First-principles data

With GW (G0W0@PBE), we obtain for AlP (space group P42/mnm) (+1.5% biaxial strain in the (100) plane) a calculated smallest direct gap of 2.404 eV. Measurements on unstrained AlP (phase not stated) find a smallest direct gap of 3.62 eV (77 K).
Calculations on GeMo₃C₃Sn (space group Amm2) with PET-OMat-S (machine-learned potential) yield a volume of 15.9 Å³ per atom.
Calculations on CuMg2AlS4 (space group I-42m) with r2SCAN+D3(BJ)-ATM yield a formation energy of -1.35 eV per atom.
Calculations on HfTiSi2O8 (space group I-4m2) with r2SCAN0+SOC yield a volume of 10.1 Å³ per atom.